[r2SCAN] AgAlSe2 in P-4m2, Ge substituting for Al, 1 in 8: lattice parameter along the a axis = 3.968 Å, c lattice constant = 6.324 Å, ⟨dNN⟩ (dopant site, 4-fold coordination) = 2.560 Å, relative change in mean atomic volume = 1.222 %
[r2SCAN] Ni16CrIn15 in Fm-3m: lattice parameter along the a axis = 12.41 Å
[r2SCAN] CaLaAgSi3 in Fmmm, Sb substituting for Si (site 1 of 2), 1 in 12: lattice parameter along the a axis = 8.403 Å, cell length b = 8.793 Å, c lattice constant = 14.68 Å, ⟨dNN⟩ (dopant site, 3-fold coordination) = 2.607 Å, relative change in mean atomic volume = 2.330 %
[r2SCAN] LaAt3, two-dimensional (2D) nanosheet: lattice parameter along the a axis = 4.512 Å, cell length b = 10.49 Å, thickness d from the bottommost to the topmost atom = 5.059 Å